crystal & space group & theory & remark & net moment [μB/atom] \\
\hline
AuGdTe$_2$ & P$\bar{4}$2$_1$m, no. 113 & r2SCAN+rVV10 & the magnetic order is undecided & 0.00 \\
Zr$_5$BN$_4$ & I4/m, no. 87 & r2SCAN & - & 0.00 \\
BaBF$_5$ & Pmn2$_1$, no. 31 & r2SCAN & - & 0.00 \\
In$_2$MgTb$_3$ & P$\bar{3}$m1, no. 164 & r2SCAN+rVV10 & 4f moments left out & 0.00 \\
Sm16MoZn7Sb32 & I-42m & r2SCAN+rVV10 & 4f moments left out; the magnetic order is undecided & 0.02 \\
Nd6InSi2 & Immm, orthorhombic & r2SCAN & 4f moments left out; the magnetic order is undecided & 0.05 \\
spinel Rh$_2$MgO$_4$ & - & HSE06 & - & 0.00 \\
GaV$_3$N & Cmcm, no. 63 & PBEsol & - & 0.00 \\
Cu$_3$BaSe$_3$ & Pm$\bar{3}$n, no. 223 & r2SCAN+rVV10 & - & 0.00 \\
Al$_2$CaSiN$_4$ & I$\bar{4}$2m, no. 121 & HSE06 & - & 0.00 \\
TlSr$_3$N & C2/m, no. 12 & r2SCAN & - & 0.00 \\
Ta$_{36}$SrBa$_5$O$_{96}$ & C2, no. 5 & r2SCAN & - & 0.00 \\
SnHf$_2$O$_6$ & C2/m, no. 12 & r2SCAN+U & - & 0.00 \\
stannite copper zinc silicon selenide & - & r2SCAN+rVV10 & - & 0.00 \\
Tl3AsO4 & P63 & HSE06 & - & 0.00 \\
Pt$_2$Ba$_7$Na$_3$ & Cmmm, no. 65 & r2SCAN & - & 0.00 \\